First-principles data

Q: What does r²SCAN+rVV10 give for VKrF4 (#127)?
A: The mass density is 3.36 g/cm3 and the cohesion energy is 4.03 eV/atom.

Task: estimate the r²SCAN+U result for perovskite KCoF3 (Pm-3m).
Answer: mass density 3.83 g/cm3 and energy relative to competing phases -28 meV atom⁻¹
As measured, it has a density of 3.821 g/cm³ (cubic perovskite, 298 K, X-ray density).

Q: What does PBE give for Ti2ReB2 (P4/mbm)?
A: The mass density is 8.99 g/cm3, the energy relative to competing phases is -46 meV atom⁻¹, the cohesion energy is 7.02 eV/atom and the N(EF) is 0.23 per eV per atom.

Task: estimate the r2SCAN result for TbS2 (#14).
Answer: mass density 6.08 g/cm3 and energy relative to competing phases -5 meV atom⁻¹

Task: estimate the r2SCAN result for OsTe2 (#205).
Answer: mass density 11.07 g/cm3, energy relative to competing phases 15 meV atom⁻¹, cohesion energy 4.35 eV/atom and N(EF) 0.02 per eV per atom

Q: What does r2SCAN give for NaBrF2 (#122)?
A: The mass density is 3.51 g/cm3, the energy relative to competing phases is 49 meV atom⁻¹ and the cohesion energy is 2.81 eV/atom.

Q: What does r2SCAN give for Cs2PtAs2 (#63)?
A: The mass density is 6.15 g/cm3, the energy relative to competing phases is 227 meV atom⁻¹, the cohesion energy is 2.99 eV/atom and the N(EF) is 0.67 per eV per atom.

Task: estimate the r2SCAN result for LiCo6P4 (#187).
Answer: mass density 6.67 g/cm3, cohesion energy 4.51 eV/atom and N(EF) 0.34 per eV per atom

Q: What does r²SCAN+rVV10 give for Cu2SnBr6 (#148)?
A: The mass density is 4.96 g/cm3, the energy relative to competing phases is 16 meV atom⁻¹ and the cohesion energy is 2.83 eV/atom.

Q: What does r2SCAN give for CsMgF3 (R-3m)?
A: The mass density is 4.41 g/cm3, the energy relative to competing phases is 1 meV atom⁻¹ and the cohesion energy is 4.51 eV/atom.

Q: What does r²SCAN+U give for RbCr2F7 (P4/mmm)?
A: The mass density is 3.59 g/cm3 and the energy relative to competing phases is 25 meV atom⁻¹.

Q: What does r²SCAN+U give for Cs5Co3O8 (#5)?
A: The mass density is 4.70 g/cm3 and the energy relative to competing phases is 90 meV atom⁻¹.

Q: What does PBE give for Mg7V2O9 (#162)?
A: The mass density is 3.97 g/cm3, the energy relative to competing phases is 83 meV atom⁻¹ and the cohesion energy is 5.19 eV/atom.

Q: What does r2SCAN give for LuAcS3 (Cmcm)?
A: The mass density is 6.67 g/cm3, the energy relative to competing phases is 16 meV atom⁻¹ and the cohesion energy is 5.81 eV/atom.

Q: What does r²SCAN+U give for RbFeF4 (#127)?
A: The mass density is 3.89 g/cm3.

Q: What does r2SCAN give for Cu5Ni3O8 (#166)?
A: The mass density is 6.20 g/cm3, the energy relative to competing phases is 55 meV atom⁻¹, the cohesion energy is 4.37 eV/atom and the N(EF) is 0.34 per eV per atom.

Q: What does r2SCAN give for elpasolite K2NaAlH6?
A: The mass density is 1.71 g/cm3, the energy relative to competing phases is -31 meV atom⁻¹ and the cohesion energy is 2.38 eV/atom.

Q: What does r²SCAN+U+rVV10 give for CsW2F7 (P4/mmm)?
A: The mass density is 5.71 g/cm3 and the energy relative to competing phases is 86 meV atom⁻¹.

Q: What does r2SCAN give for Mn3GeN (#221)?
A: The mass density is 6.51 g/cm3, the cohesion energy is 4.04 eV/atom and the N(EF) is 0.426 per eV per atom.

Q: What does r2SCAN give for BaNi3As3 (#200)?
A: The mass density is 6.62 g/cm3, the energy relative to competing phases is 39 meV atom⁻¹, the cohesion energy is 4.10 eV/atom and the N(EF) is 0.84 per eV per atom.

Q: What does r²SCAN+rVV10 give for K2W3Mo3Te6 (#174)?
A: The mass density is 7.54 g/cm3, the energy relative to competing phases is -2 meV atom⁻¹ and the cohesion energy is 4.77 eV/atom.

Q: What does PBE give for LaRh2Be2 (#139)?
A: The mass density is 7.52 g/cm3, the energy relative to competing phases is 79 meV atom⁻¹, the cohesion energy is 5.14 eV/atom and the N(EF) is 0.39 per eV per atom.

Q: What does r2SCAN give for Rb2KTaSe4 (C2/c)?
A: The mass density is 3.84 g/cm3 and the cohesion energy is 3.87 eV/atom.

Task: estimate the r²SCAN+rVV10 result for Tl4ZrO4 (#84).
Answer: mass density 8.95 g/cm3, energy relative to competing phases 36 meV atom⁻¹ and cohesion energy 4.66 eV/atom